Calculated properties

* triclinic FeCo4Ni7 (001) in P-1, 6.0 Å slab: DFT (LDA) (remark: doubtful: it includes the strain energy of another functional's geometry) surface formation energy 2.91 J m-2
* Pd2B in Pnnm, (001) surface, 4.7 Å film: r2SCAN+SOC surface formation energy 2.04 J m-2